r2SCAN with hybrid band edges run on GaN covered by amorphous Ti0.8Be0.2O1.1N0.47 (remark: a learned potential made the glass) finished: hole barrier from GaN into Ti0.8Be0.2O1.1N0.47 = -0.08 eV